First-principles data

Within G0W0@ωB97X-D3(BJ)//ωB97X-D3(BJ), gaseous PI2 (name: phosphorus diiodide) (remark: not checked against measurements) is found to have a binding energy of occupied level 1 (counted from the highest, with levels of like energy grouped) of 8.4 eV, a binding energy of occupied level 2 (counted from the highest, with levels of like energy grouped) of 9.7 eV, a binding energy of occupied level 3 (counted from the highest, with levels of like energy grouped) of 9.9 eV, a binding energy of occupied level 4 (counted from the highest, with levels of like energy grouped) of 10.0 eV, a binding energy of occupied level 5 (counted from the highest, with levels of like energy grouped) of 10.3 eV and a binding energy of occupied level 6 (counted from the highest, with levels of like energy grouped) of 11.0 eV.